Computed values

According to HSE06, N_{C}-F_{C} in 4H-SiC (4H polytype, charge +1, spin 1/2, on the hexagonal site of C and the quasi-cubic site of C, about C1 symmetry, nucleus: Si with 3 C at 1.87 to 1.98 Å, 3.21 Å from the atom with the most spin) (remark: this charge is never the stable one; rough, as it's sensitive to the k-mesh; the isotropic part lacks core polarization) has a ²⁹Si principal hyperfine coupling constant (smallest in magnitude) of -105 MHz, a ²⁹Si principal hyperfine coupling constant (intermediate in magnitude) of -108 MHz and a largest-magnitude principal value of the ²⁹Si hyperfine tensor of -138 MHz.